{"compound": "interstitial O near the interface of orthorhombic Hf0.5Zr0.5O2(100) on amorphous SiO2", "system": "0.8 Å into the amorphous SiO2 from interface 2, bonded to 1 O + 1 Si at charge +2, bonded to 1 Hf + 2 Si at charge -2", "method": "HSE06", "remark": "one site in one model; this method missed its lab check; includes rebonding", "Franck–Condon level for the +1 → 0 charge change, measured up from the VBM of orthorhombic Hf0.5Zr0.5O2 [eV]": 3.96, "structural relaxation energy after vertical charging, q = +1 to q = 0 [eV]": 2.48, "ΔQ = (Σ m_i ΔR_i²)^½ between charge states +1 and 0 [amu^½ Å]": 5.2}
{"compound": "H interstitial near the o-Hf0.5Zr0.5O2(100)/a-Al2O3 interface", "system": "depth of 1.4 Å in amorphous Al2O3 from interface 1, 1 O neighbor(s) in charge state +1, 1 Hf and 1 Zr neighbor(s) in charge state -1", "method": "HSE06", "remark": "one site in one model; a metastable level; the H stays a proton, with its electrons on the stack's own atoms; its depth differs with its charge; this method missed its lab check; includes rebonding", "Franck–Condon level for the -1 → 0 charge change, measured up from the VBM of orthorhombic Hf0.5Zr0.5O2 [eV]": 0.61, "structural relaxation energy after vertical charging, q = -1 to q = 0 [eV]": 2.74, "ΔQ = (Σ m_i ΔR_i²)^½ between charge states 0 and -1 [amu^½ Å]": 9.3}